Simulation summary

* Ag1 Al2 Cu1 O4 (P-6m2, no. 187): GGA-PBEsol (remark: doubtful) hole effective mass (harmonic mean over directions) 6.616 m0
* C₃H₅N₉ (P-1, no. 2): GAM hole effective mass (harmonic mean over directions) 5.698 m0
* KTlC2O6 (R-3): r²SCAN (remark: doubtful) hole effective mass (harmonic mean over directions) 3.244 m0
* O2 Si1 (P2₁/c, no. 14), (100) plane strained biaxially by -2.25%, remaining dimensions unchanged: rev-vdW-DF2 hole effective mass (harmonic mean over directions) 2.970 m0
* Ge1 O2 (I4/m, no. 87): GGA-PBEsol (remark: doubtful) hole effective mass (harmonic mean over directions) 4.901 m0
* C₁₂H₁₀CuN₁₂ (P-1, no. 2): r2SCAN+D3(BJ) hole effective mass (harmonic mean over directions) 3.404 m0, maximum site-projected spin moment 0.679 μ_B
* Ba1 S3 Si1 (C2/m, no. 12), cell parameters taken from BaSiSe₃: PBEsol+D3(BJ) hole effective mass (harmonic mean over directions) 1.821 m0
* Mg2ZrTiO6 (P4/mmm): WC (remark: doubtful) hole effective mass (harmonic mean over directions) 1.669 m0
* Cs1 O5 Rb1 Sb2 (P1, no. 1): r²SCAN (remark: doubtful) hole effective mass (harmonic mean over directions) 4.964 m0
* Ba5 O15 Sb3 Ta1 (P3m1, no. 156): r²SCAN hole effective mass (harmonic mean over directions) 1.552 m0
* P1 Se1 Y1 Zn1 (R-3m, no. 166): r2SCAN+D3(BJ) hole effective mass (harmonic mean over directions) 0.692 m0
* C₂H₆Zn (P2₁/c, no. 14), cell parameters taken from C₂H₆Cd: r2SCAN+D3(BJ) (remark: doubtful) hole effective mass (harmonic mean over directions) 2.566 m0